formula; space group; system; method; remark; ΔE_rxn per atom removed (overall reaction) [eV]
crystalline HfO₂; P21/c; etch reaction HfO2(s) + 4 CH3SH(g) → Hf(SCH3)4(g) + 2 H2O(g); RPBE//r²SCAN+rVV10; only r2SCAN+rVV10 has a lab check's verdict; 2.56
crystalline SnF₄; I4/mmm; etch reaction SnF4(s) + HI(g) → SnF3I(g) + HF(g); rev-vdW-DF2//r²SCAN+rVV10; only r2SCAN+rVV10 has a lab check's verdict; 0.71
crystalline ZrF₄; C2/c; etch reaction ZrF4(s) + 3 H2(g) → ZrH3F(g) + 3 HF(g); RPBE//r²SCAN+rVV10; only r2SCAN+rVV10 has a lab check's verdict; 7.06
bare monoclinic HfO2(-111); -; reaction Hf* + 4 Hhfac(g) → Hf vacancy holding 4 H + Hf(hfac)4(g) at a top Hf atom (originally bonded to 6 O), 1.31 nm² cell; HSE06-D3(BJ)//r²SCAN+rVV10; r2SCAN+rVV10 missed its lab check on which materials etch; -2.63